Calculated properties

According to DFT (r2SCAN), Pt on the Pd site in Ir₂PdZn₄ (I4/mmm) (substituted fraction x = 1/4) has a density of states within about 0.4 eV of the Fermi level of 0.222 states/eV per atom. At the r2SCAN+SOC level, W₃Cr₂N₅ (P6̄m2) shows a density of states within about 0.4 eV of the Fermi level of 0.687 states/eV per atom. According to DFT (LDA), B on the Te site in Hf₃Te₂ (I4/mmm) (25% B substitution) has a density of states within about 0.4 eV of the Fermi level of 0.602 states/eV per atom. According to r2SCAN+SOC, Cl on the Se site (site 1 of 2) in Sc₈As₃PSe₄ (R3̄m) (substituted fraction x = 1/8) has a density of states within about 0.4 eV of the Fermi level of 0.424 states/eV per atom. According to HISS, Hf₂TaNbC₄ (I4/mmm) has a density of states within about 0.4 eV of the Fermi level of 0.207 states/eV per atom. According to OFR2, Ru2Sn3Pb (Fmm2) has a density of states within about 0.4 eV of the Fermi level of 0.700 states/eV per atom and an energy of mixing from RuSn2 and RuPb2 in the I4/mcm structure of 13.25 meV/atom. According to DFT (LDA), Pb on the Sb site in CdSb₂ (P3̄m1) (substituted fraction x = 1/18) has a density of states within about 0.4 eV of the Fermi level of 0.424 states/eV per atom. At the hybrid DFT (HSE06) level, P on the O site in Ra₂LuMoO₆ (I4/mmm) (substituted fraction x = 1/18) shows a density of states within about 0.4 eV of the Fermi level of 0.266 states/eV per atom. At the hybrid DFT (HSE06) level, Ga on the Si site in Sc₂Ni₂Si (Immm) (25% Ga substitution) shows a density of states within about 0.4 eV of the Fermi level of 0.460 states/eV per atom. At the r2SCAN+rVV10 level, a neutral In vacancy in Mg2Ni3In (P63/mmc) (36-atom cell) shows a density of states within about 0.4 eV of the Fermi level of 0.756 states/eV per atom. According to rVV10, Ta2NbWS8 (P3m1) has a density of states within about 0.4 eV of the Fermi level of 0.522 states/eV per atom. According to DFT-PBEsol, a neutral Ir antisite on the In site (site 1 of 2) in IrIn₈O₈ (I4/mmm) (supercell of 34 atoms) has a density of states within about 0.4 eV of the Fermi level of 0.090 states/eV per atom, a net spin moment of the cell of 0.000 μB and a largest spin moment on one atom of 0.000 μB. According to MS-B86bl, Ta₃W₂Mo (P3m1) has a density of states within about 0.4 eV of the Fermi level of 0.725 states/eV per atom. At the hybrid DFT (HSE06) level, Mn₅Si₃ (P6₃/mcm) shows a density of states within about 0.4 eV of the Fermi level of 0.305 states/eV per atom. According to hybrid DFT (HSE06), Ti2Co3Ni4Al5 (P4mm) has a density of states within about 0.4 eV of the Fermi level of 0.394 states/eV per atom. According to HISS, Y₈Sb₃Te₄S (R3̄m) has a density of states within about 0.4 eV of the Fermi level of 0.355 states/eV per atom.